Simulation summary

Task: estimate the r²SCAN result for TlPbI3 (space group I4/mcm).
Answer: frequency of the lowest Γ-point optical mode (negative values denote imaginary frequencies) -31.40 1/cm